| crystal | symmetry | system | theory | remark | result |
|---|---|---|---|---|---|
| non-crystalline In-Ga oxide of metal composition In:Ga = 1:2 | - | O atom (neighbours Ga at 1.86 Å (which has 5 O), Ga at 1.89 Å (3 O), Ga at 1.99 Å (5 O); 3.02 Å from the defect) at an O vacancy (charge +1; the missing O was bonded to 3 Ga; nearest metals Ga at 1.9 Å, Ga at 2.0 Å, Ga at 2.5 Å, In at 3.2 Å and Ga at 3.3 Å) | HSE06 on r2SCAN geometries | a learned potential made the glass; it may ionize in a larger cell; this form is never the stable one in HSE06 | net s spin on the atom (in its PAW sphere) 0.008 electrons; net p spin on the atom (in its PAW sphere) 0.052 electrons |
| a-SiO2 (4.1 OH/nm²) | - | reaction O-H* + RuCpEt(CO)2 → O-Ru(C5H5)(CO)2* + C2H6 (RuCpEt(CO)2 = dicarbonyl(cyclopentadienyl)(ethyl)ruthenium) at a full inhibitor layer of (dimethylamino)trimethylsilane (bound by SiMe3(NMe2) + H* → SiC3H9* + C2H7N; 2.8 per nm²), less one molecule per cell,, surface cell area 1.45 nm² | rev-vdW-DF2//r2SCAN+rVV10 | not checked against measurements; a spectator ligand has slipped on or left its metal; one patch of a glass that a learned potential made; the slab has a lower form | transition-state energy (relative to the separated reactants) 2.11 eV; activation barrier (from the adsorbed state) 2.79 eV; shift of the transition-state energy by the inhibitor (inhibited less uninhibited surface, each at its best site) 1.97 eV |
| wurtzite AlN alloyed with B at 16.7% of the cation sites | - | film orientation (0001), -1% biaxial strain, single quasi-random Al40B8N48 supercell, lowest unconstrained path located for switching 48 formula units | LDA | not checked against measurements | switching barrier 86.1 meV per formula unit |
| InGaZnO4 | P2/m | Re on Ga's site, Ga and Zn ordered in rows, charge +4 | r2SCAN | - | Bader charge of Zn (mean over 4 atoms 3.5 Å from the defect's centre) 1.34 e; Bader charge of O (one atom 3.7 Å from the defect's centre) -1.28 e; Bader charge of In (one atom 3.8 Å from the defect's centre) 1.94 e |
| fluorinated monoclinic HfO2(-111) surface (18.3 F/nm²) | - | N atom (bonded to 2 H and C, and to Hf of the surface; donating 2 H bonds to F) of intact adsorbed aniline, θ = 0.76 nm⁻² | HSE06 ΔSCF on r2SCAN+rVV10 geometries | not checked against measurements; the surface is metastable, as it has a lower form; a bond of the surface opens | core-level N 1s binding-energy shift (relative to N bonded to 2 H and C in gaseous aniline) 1.71 eV |
| hydroxyl-terminated α-Al2O3(0001) at a bridging OH coverage of 15.3 nm⁻² | - | Ga atom (in C4H10Ga; bonded to 2 C, and to 2 O of the surface) of the adsorbed product of the step O-H* + GaEt3 → O-GaEt2* + C2H6, θ = 0.73 nm⁻² | HSE06 ΔSCF on r2SCAN+rVV10 geometries | not checked against measurements; the product may have lower forms | core-level Ga 2p3/2 binding-energy shift (relative to Ga bonded to 3 C in gaseous GaEt3) -2.03 eV |
| Mg + Pt system (two neutral atoms in free space) | - | zero of energy at infinitely separated atoms, lowest electronic state obtained | scalar-relativistic ωB97M-V | not checked against measurements; lacks spin-orbit coupling, which matters here | interaction energy (1.5 Å apart) 10.62 eV; interaction energy (1.6 Å apart) 6.002 eV; interaction energy (1.8 Å apart) 0.959 eV; interaction energy (2 Å apart) -1.100 eV; interaction energy (2.2 Å apart) -1.754 eV |
| a single W adatom on two layers of pseudomorphic Mo on W(110) | - | - | r2SCAN+rVV10 | this method missed its lab check on metal adatoms; the added element's arrangement is assumed | adsorption energy from the free atom (negative if bound) -6.451 eV |
| CH2CH(CH2)O* dissociation to CH2CHCH2* + O* at the (321) surface of molybdenum | - | - | harmonic transition-state theory on RPBE//rev-vdW-DF2 | - | log10 of the forward rate constant in s⁻¹ (200 °C) 11.7; log10 of the forward rate constant in s⁻¹ (300 °C) 11.9; log10 of the forward rate constant in s⁻¹ (400 °C) 12.2; log10 of the backward rate constant in s⁻¹ (300 °C, per site at unit coverages) -4.4 |
| monolayer In2S3 in the α-In2Se3 structure | - | in a form that is polar, but stacked as AbBaC, on its own relaxed lattice | r2SCAN+rVV10 | not checked against measurements | energy relative to the polar form 4.87 meV per 5-atom cell |
| amorphous indium gallium zinc oxide with an atomic ratio of In:Ga:Zn = 4:2:3 | - | Zn atom (bonded to 4 O; to 5 O without the defect; 3.41 Å from the defect) at an O vacancy (charge +2; the missing O was bonded to 2 In and 1 Zn; nearest metals Zn at 2.0 Å, In at 2.4 Å, In at 2.6 Å, In at 3.1 Å and Zn at 3.1 Å) | LAK on r2SCAN geometries | such values missed their lab check; a learned potential made the glass | quadrupole coupling C_Q of ⁶⁷Zn 19.4 MHz |
| rutile stannic oxide | P42/mnm, No. 136 | vacancy on the tin sublattice (V_{Sn}), charge -2, spin 1, about Ci symmetry, nucleus: Sn with 6 O at 2.04 to 2.07 Å, 3.96 Å from the atom with the most spin, mean of 2 alike | PBEsol on HSE06 geometries | this charge is never the stable one | net spin on the atom (in its Voronoi cell) 0.000 electrons |